Simulation summary

HSE06 run on As dangling bond (backed by one As, one Ga and one In) with S in place of the As near the interface of Al2O3 on As-terminated In0.5Ga0.5As(001), 0.9 Å below the upper Al2O3/As-terminated In0.5Ga0.5As(001) interface (interface 1), in the In0.5Ga0.5As (remark: one site in one model; shallow levels aren't counted; includes a wider rearrangement of the stack) finished: lowest-energy charge state with the Fermi level at the In0.5Ga0.5As valence band edge = 0.00 e, stable defect charge state at EF = EC of In0.5Ga0.5As = -2 e